Simulation summary

A neutral missing O atom (next to 2 Ge and 1 Hf) in HfTiGe2O8 (space group #71) (36 atoms per supercell, pure elements as reference) was studied in GGA-PBEsol, where its defect formation enthalpy ΔH_f equals 4.5 eV.

A neutral Si-on-Ge antisite (site 1 of 5) in SiGe (space group #1) (supercell size: 30 atoms, chemical potential limit: Si-rich) was studied in GGA-PBE (remark: doubtful: it includes the strain energy of another functional's geometry), where its defect formation enthalpy ΔH_f equals 0.0 eV.

Within GGA-PBEsol, a neutral O interstitial in TaNbO5 (space group #26) (28 atoms per supercell, pure elements as reference) is found to have a defect formation enthalpy ΔH_f of 1.1 eV.

Within GGA-PBEsol, a neutral N vacancy in AlBN2 (space group P-4m2) (32-atom cell, from the pure elements) (remark: doubtful: it includes the strain energy of another functional's geometry) is found to have a defect formation enthalpy ΔH_f of 4.1 eV.

Within MACE-MPA-0 (machine-learned potential), a neutral missing Ga atom (site 1 of 2) in Ga2AlP3 (space group #156) (24 atoms per supercell, pure elements as reference) is found to have a defect formation enthalpy ΔH_f of 2.9 eV.

Within SevenNet-0 (machine-learned potential), a neutral B interstitial in FeB-type TiSi (space group Pnma) (32-atom cell, Si-rich) is found to have a defect formation enthalpy ΔH_f of 0.0 eV.

Within GGA-PBE, a neutral Si interstitial in barium disilicide (BaSi2) (space group #191) (supercell size: 36 atoms, chemical potential limit: Ba-rich) (remark: doubtful: it includes the strain energy of another functional's geometry) is found to have a defect formation enthalpy ΔH_f of 4.5 eV.

Neutral B in an interstitial position in Mg3ZnIn2 (space group #189) (36 atoms per supercell, pure elements as reference) was studied in GGA-PBE (remark: doubtful), where its defect formation enthalpy ΔH_f equals 1.7 eV.

A neutral Sn-on-Zn antisite (site 2 of 2) in Zn2HfSnO6 (space group #146) (40 atoms per supercell, pure elements as reference) was studied in r2SCAN meta-GGA, where its defect formation enthalpy ΔH_f equals 2.7 eV.

Within SevenNet-l3i5 (machine-learned potential), a neutral H interstitial in cubic K2SiF6 (space group Fm-3m) (36-atom cell, from the pure elements) is found to have a defect formation enthalpy ΔH_f of 2.6 eV.

A neutral missing Al atom (site 3 of 5) in Al5P3As2 (space group #160) (30 atoms per supercell, pure elements as reference) was studied in GGA-PBEsol, where its defect formation enthalpy ΔH_f equals 4.0 eV.

Within GGA-PBEsol, a neutral Ir vacancy in hcp Ir (space group P63/mmc) (36-atom cell, from the pure elements) (remark: doubtful) is found to have a defect formation enthalpy ΔH_f of 1.4 eV. When Ir (Fm-3m) is measured, the vacancy formation energy is 1.97 eV.

A neutral missing Mo atom (site 1 of 2) in Mo3SnS8 (space group #187) (36 atoms per supercell, pure elements as reference) was studied in PET-OMAD-S (machine-learned potential) (remark: doubtful: it includes the strain energy of another functional's geometry), where its defect formation enthalpy ΔH_f equals 6.2 eV.

Neutral H in an interstitial position in potassium chromite (KCrO2) (space group #12) (32 atoms per supercell, pure elements as reference) was studied in GGA-PBEsol (remark: doubtful: it includes the strain energy of another functional's geometry), where its defect formation enthalpy ΔH_f equals 2.0 eV.

A neutral Ge-on-As antisite in a sheet of GeAsSe (24 atoms per supercell, pure elements as reference) was studied in GGA-PBEsol (remark: doubtful: it includes the strain energy of another functional's geometry), where its defect formation enthalpy ΔH_f equals 0.9 eV.

A neutral Ga vacancy in GaAl3N4 (space group C222) (under -2.4% of biaxial strain in the (110) plane ({100} on the underlying cubic axes), 32-atom cell, from the pure elements) was studied in rSCAN (remark: doubtful: it includes the strain energy of another functional's geometry), where its defect formation enthalpy ΔH_f equals 7.4 eV.

A neutral Y-on-Sc antisite in ScYO3 (space group C2/m) (30-atom cell, from the pure elements) was studied in MACE-MPA-0 (machine-learned potential), where its defect formation enthalpy ΔH_f equals 0.1 eV.

Within GGA-PBE, a neutral Ag-on-Na antisite in LiNaAg2O2 (space group #15) (24 atoms per supercell, pure elements as reference) is found to have a defect formation enthalpy ΔH_f of 1.7 eV.

Within r2SCAN+D4, a neutral missing Ag atom in AgCuPO4 (space group #14) (28 atoms per supercell, pure elements as reference) (remark: doubtful: it includes the strain energy of another functional's geometry) is found to have a defect formation enthalpy ΔH_f of 1.2 eV.

A neutral missing O atom (site 4 of 6) in zinc metasilicate (ZnSiO3) (space group #8) (40 atoms per supercell, pure elements as reference) was studied in MACE-MPA-0 (machine-learned potential) (remark: doubtful: the cells may differ in a second way, such as a distortion that only some of them made, so their differences needn't come from the stated change), where its defect formation enthalpy ΔH_f equals 5.7 eV.

A neutral Si-on-Ge antisite in GeSiO4 (space group #31) (48 atoms per supercell, pure elements as reference) was studied in MACE-MPA-0 (machine-learned potential), where its defect formation enthalpy ΔH_f equals -3.0 eV.

Within GGA-PBEsol, a neutral Pb-on-Te antisite (site 2 of 2) in Pb2SeTe (space group #2) (24 atoms per supercell, pure elements as reference) is found to have a defect formation enthalpy ΔH_f of 2.1 eV.

Within SevenNet-l3i5+D3(BJ) (machine-learned potential), neutral Li in an interstitial position in Na2HgO2 (space group #139) (25 atoms per supercell, pure elements as reference) is found to have a defect formation enthalpy ΔH_f of -1.3 eV.

A neutral Hg vacancy (site 2 of 2) in Hg5In2Te8 (space group I-4m2) (30-atom cell, from the pure elements) was studied in GGA-PBEsol (remark: doubtful), where its defect formation enthalpy ΔH_f equals 0.8 eV.

A neutral missing As atom (next to 2 Al and 2 Ga) in Ga2AlAs2Sb (space group #44) (30 atoms per supercell, pure elements as reference) was studied in r2SCAN+D4 (remark: doubtful: it includes the strain energy of another functional's geometry), where its defect formation enthalpy ΔH_f equals 4.2 eV.

Within r2SCAN+rVV10, a neutral La interstitial in La3AgSiS7 (space group #173) (24 atoms per supercell, pure elements as reference) (remark: doubtful: it includes the strain energy of another functional's geometry) is found to have a defect formation enthalpy ΔH_f of 1.0 eV.

Neutral Li in an interstitial position in M'-type yttrium tantalate (24 atoms per supercell, pure elements as reference) was studied in PET-OMat-S (machine-learned potential), where its defect formation enthalpy ΔH_f equals 0.3 eV.

Within GGA-PBEsol, a neutral Ca vacancy in Na2CaOF2 (space group P4/mmm) (24-atom cell, from the pure elements) (remark: doubtful: it includes the strain energy of another functional's geometry) is found to have a defect formation enthalpy ΔH_f of 9.0 eV.

A neutral missing Ga atom in GaAl3O6 (space group #146) (40 atoms per supercell, pure elements as reference) was studied in PBE+D3 (remark: doubtful: it includes the strain energy of another functional's geometry), where its defect formation enthalpy ΔH_f equals 8.9 eV.

Within GGA-PBEsol, a neutral C vacancy (next to 3 Si and 1 Ta) in TaSiC2 (space group P63mc) (32-atom cell, from the pure elements) is found to have a defect formation enthalpy ΔH_f of 1.8 eV.

Within MACE-MPA-0 (machine-learned potential), a neutral missing C atom in Ti2CN (space group #123) (32 atoms per supercell, pure elements as reference) is found to have a defect formation enthalpy ΔH_f of 1.0 eV.

Within WC, a neutral O vacancy (site 2 of 4) in VNb2TaO8 (space group Cmm2) (24-atom cell, from the pure elements) (remark: doubtful: it includes the strain energy of another functional's geometry) is found to have a defect formation enthalpy ΔH_f of 6.5 eV.